DFT results

compound & symmetry & case & functional & result \\
\hline
Sb4Se3Te3 & P-1 & neutral Sb vacancy (next to 2 Se and 4 Te), 30-atom cell & PBEsol & calculated gap between filled and empty levels 0.000 eV \\
Ni4GeSi3 & Pm & - & LDA & density of states within about 0.4 eV of the Fermi level 0.280 states/eV per atom \\